First-principles data

InGaZnO4 in the amorphous phase, O atom (neighbours Ga at 1.84 Å (which has 4 O), In at 2.17 Å (6 O), In at 2.22 Å (6 O), In at 2.59 Å (6 O); 3.96 Å from the defect) at an O vacancy holding one H (charge +1; as H on metal; the missing O was bonded to 2 Ga and 1 Zn; nearest metals Zn at 2.2 Å, Ga at 2.2 Å, Ga at 2.4 Å, Zn at 2.8 Å and Ga at 3.2 Å)
functional: LAK on r²SCAN geometries
remark: such values missed their lab check; a learned potential made the glass
¹⁷O C_Q: 4.08 MHz
η (EFG): 0.14